- NaLa₂TaS₅O [P1]: DFT-PBEsol (remark: doubtful: the cell and its end members may not have kept one structure) mixing energy relative to NaLa₂TaO₆ and NaLa₂TaS₆ in the R3 structure -29.72 meV per atom
- NaLa₂TaS₂O₄ [P1]: DFT (r2SCAN) (remark: doubtful: the cell and its end members may not have kept one structure) mixing energy relative to NaLa₂TaO₆ and NaLa₂TaS₆ in the R3 structure -26.41 meV per atom